Computed values

* chlorinated rutile TiO2(110), with 2.6 terminal Cl and 2.6 bridging Cl per nm², surface Ti atom (bonded to 5 O, and to O of the adsorbate; 2.7 Å below the adsorbate-free surface's top heavy atom; one of 2 alike) beside intact adsorbed RuO4, coverage 0.87 per nm²: r2SCAN ΔSCF on r2SCAN+rVV10 geometries (remark: its lab check passed, but had no case like this; the substrate's Ti line converged slowly; less sure for a transition metal in a compound) initial-state component of the Ti 2p3/2 binding energy shift with respect to the substrate line -0.27 eV